Formula  Space group  System  Method  Remark  Result
ordered Mo0.5W0.5Se2  -  Cr atom occupying a W lattice site in a sheet, x_Cr = 12.5%  DFT-PBEsol  doubtful  ionization potential 5.25 eV
β-InSe  P63/mmc  -  DFT (LDA)  -  theoretical energy of the lowest unoccupied state relative to the highest occupied state 0.147 eV
ordered Sn0.5Si0.5O2 (1 1 0)  C222_1  10.2 Å thick  DFT-r2SCAN  -  average nearest-neighbor distance ⟨dNN⟩ 1.686 angstrom; slab thickness d between the centres of the outermost atoms 7.828 angstrom; smallest interatomic separation 1.592 angstrom
ZrSiC2  R3m  neutral interstitial C, 28 atoms per supercell  DFT-PBE  -  maximum host-atom displacement Δr_max 0.543 angstrom